With HSE06 on r2SCAN geometries, we obtain for an O atom (bonded to 2 In and 2 Zn; 3.43 Å from the defect) at interstitial H (charge -1; as a hydroxyl; nearest metals Zn at 2.7 Å, In at 2.8 Å, Ga at 2.8 Å, In at 3.0 Å and Zn at 3.1 Å) in reduced-density amorphous InGaZnO4 (ρ = 5.24 g cm⁻³) (remark: such values missed their lab check; a learned potential made the glass; metals trap two of the electrons, and in HSE06 such forms are almost never as stable as charge +1; includes a lasting rearrangement of the glass) a quadrupole coupling C_Q of ¹⁷O of 1.90 MHz.